Calculated properties

Crystal & Space group & Method & Zero-frequency electronic refractive index & Optical dielectric constant & Real refractive index (589 nm) & Static electronic birefringence & Δn(589 nm) & Constringence \\
\hline
NaLiTl2Cl8 & I-4 & r²SCAN+rVV10 shifted to the HSE06 gap & 1.91 & 3.66 & 1.99 & 0.086 & 0.096 & 14 \\